First-principles data

LAK on r²SCAN geometries run on amorphous Ga-Zn oxide (Ga:Zn = 2:1), O atom (neighbours Ga at 1.81 Å (which has 4 O), Zn at 1.88 Å (4 O), Ga at 1.88 Å (3 O); 2.51 Å from the defect) at an O vacancy with one H 3.0 Å away (charge 0; as H on metal; the missing O was bonded to 2 Ga and 2 Zn; the metals nearest to the vacant site are Ga at 1.9 Å, Zn at 2.1 Å, Ga at 2.1 Å, Zn at 3.2 Å and Ga at 3.2 Å) (remark: a learned potential made the glass; this form is never the stable one in HSE06) finished: s-channel spin population in the atom's projector augmented-wave sphere = 0.003 electrons, atomic p spin population (PAW sphere) = 0.035 electrons
LAK on r²SCAN geometries run on amorphous indium-gallium oxide (1:2 In:Ga), O atom (neighbours Ga at 1.85 Å (which has 4 O), Ga at 1.86 Å (5 O), In at 2.20 Å (4 O); 3.64 Å from the defect) at an O vacancy holding one H (charge 0; as H on metal; the missing O was bonded to 1 In and 3 Ga; nearest metals Ga at 1.4 Å, Ga at 2.2 Å, In at 2.3 Å, Ga at 2.7 Å and Ga at 3.3 Å) (remark: a learned potential made the glass; it may ionize in a larger cell; this form is never the stable one in HSE06) finished: s-channel spin population in the atom's projector augmented-wave sphere = 0.008 electrons, atomic p spin population (PAW sphere) = 0.033 electrons